Calculated properties

Q: What does optB86b-vdW on r2SCAN geometries give for Ir_i migration in hafnium nitride (HfN) in Fm-3m, no. 225 (remark: not checked against measurements)?
A: The Em (3D) is 1.41 eV, the highest saddle-point energy along the Ir diffusion path relative to bulk Ir is 10.47 eV, the energy cost of the true interstitial over the most stable form, where it replaces a host atom on its site is 1.07 eV and the migration barrier for purely interstitial diffusion, without occupying a host lattice site is 0.34 eV.

Task: estimate the ωB97X-D3(BJ) result for the reactant complex of the gas-phase abstraction Ti(N(CH3)2)3Cp + OH → Ti(CH3NCH2)(N(CH3)2)2Cp + H2O (doublet spin state).
Answer: C-H internuclear distance for the bond broken in going from reactants to products 1.10 angstrom, MBO(C–H) for the bond broken during the reaction 0.94, separation of the oxygen and hydrogen atoms between which the reaction forms a bond 2.17 angstrom and O–H Mayer BO (bond made in the reaction) 0.00

Task: estimate the DD-PBE0 on HSE06 geometries result for aluminum at the germanium position in hexagonal GeO2 (q = 0, S = 1/2, approximately C1 symmetry) (remark: HSE06, which gave the structure, may spread the hole too far).
Answer: N↑ − N↓ summed over all Al atoms -0.01 electrons, N↑ − N↓ summed over all Ge atoms -0.01 electrons and N↑ − N↓ summed over all O atoms 1.02 electrons

Task: estimate the r2SCAN meta-GGA result for the oxygen vacancy adjacent to aluminum at the yttrium position in cubic Y2O3 (net charge -2, at the Y lattice position having 6 O atoms 2.25 to 2.33 Å away) (remark: such values missed their lab check, which had only other elements).
Answer: initial-state Y 3d core-level binding-energy shift relative to the perfect crystal (single atom 3.0 Å from the defect center, lower value of the 2 inequivalent sites at that distance) -0.58 eV, initial-state ΔEB(Y 3d) w.r.t. perfect crystal (one atom at r = 3.0 Å from defect center, higher-valued of 2 site types at this r) -0.46 eV, Y 3d binding energy shift relative to defect-free bulk in the initial-state approximation (single atom 3.1 Å from the defect centre) -0.52 eV, Y 3d binding energy shift relative to defect-free bulk in the initial-state approximation (single atom 3.6 Å from the defect centre) -0.58 eV, Y 3d binding energy shift relative to defect-free bulk in the initial-state approximation (single atom 3.7 Å from the defect centre) -0.52 eV and initial-state Y 3d core-level binding-energy shift relative to the perfect crystal (single atom 4.1 Å from the defect center, lower value of the 2 inequivalent sites at that distance) -0.80 eV

Q: What does LAK on r2SCAN geometries give for an O atom (bonded to 3 In and 1 Zn; 3.69 Å from the defect) at interstitial H (charge -1; as H on metal; nearest metals In at 1.8 Å, In at 2.1 Å, In at 2.4 Å, Zn at 3.0 Å and Zn at 3.1 Å) in amorphous In-Zn-O with In:Zn = 2:1 (remark: such values missed their lab check; a learned potential made the glass; usually not the lowest form at this charge)?
A: The electric quadrupole coupling constant C_Q of the O-17 nucleus is 3.86 MHz.

Task: estimate the HSE06-D3(BJ)//r2SCAN+rVV10 result for the etch step (*O)3Si(OH) + H2O(g) + H2O(g) → (*O)2Si(OH)2 + *OH + H2O(g) (H2O breaking the Si-O back bond, with a second H2O as the proton's relay) on low-cristobalite SiO2(101) with 4.9 NH2 per square nanometre (in-plane cell area of 1.63 nm²) (remark: r2SCAN+rVV10 missed its lab check on barriers; a better way to the gas may need less; a lower path may exist; the surface is metastable, as it has a lower form).
Answer: max(E_later − E_earlier) over all pairs of states on the reaction pathway, desorption included 1.81 eV

Q: What does HSE06 on r2SCAN geometries give for an In atom (bonded to 6 O; 3.40 Å from the defect) at interstitial H (charge +1; as a hydroxyl; nearest metals Ga at 2.4 Å, Zn at 2.5 Å, Ga at 3.1 Å, Ga at 3.2 Å and Ga at 3.3 Å) in amorphous indium gallium zinc oxide with an atomic ratio of In:Ga:Zn = 1:4:1 (remark: such values missed their lab check, which had only other elements; a learned potential made the glass; includes a lasting rearrangement of the glass)?
A: The ¹¹⁵In quadrupolar coupling constant C_Q is -214 MHz.

Task: estimate the HSE06 (partly with r2SCAN force constants) + T-matrix and Boltzmann transport result for interstitial B in ZnInGaO4 in R3m (ordered model, charge +3, no free-carrier scattering, 1e20 defects/cm³) (remark: the same calculation in r2SCAN missed its lab check on dopants that give free carriers; the defect's scattering is probably a little low; the real, disordered material conducts heat much less well).
Answer: average phonon-defect scattering rate at 0.5 THz 0.23 ns⁻¹, average phonon-defect scattering rate at 1 THz 5.1 ns⁻¹, average phonon-defect scattering rate at 1.5 THz 55 ns⁻¹, average phonon-defect scattering rate at 2 THz 200 ns⁻¹, average phonon-defect scattering rate at 3 THz 110 ns⁻¹ and average phonon-defect scattering rate at 4 THz 140 ns⁻¹